[PBE+D3(BJ)] Ba3Al3SiGe2H3 in R3: hole mass (harmonic mean over directions) = 0.673 m_e
[DFT (PBEsol)] cubic tripotassium bismuthide, at 1 GPa (remark: doubtful): hole mass (harmonic mean over directions) = 0.232 m_e